First-principles data

When N-covered Ir(100) at a coverage of 3.4 N atoms/nm², starting from the clean surface (surface unit cell of 1.18 nm²) is calculated with r²SCAN+rVV10 (remark: a rebuilt layer, which a real surface needn't reach; from a provisional projection), the mean N-Ir ICOHP for added nitrogen bonded to 3 Ir is -5.29 eV and the mean ICOBI per N–Ir bond, added N with 3 Ir neighbors is 0.72.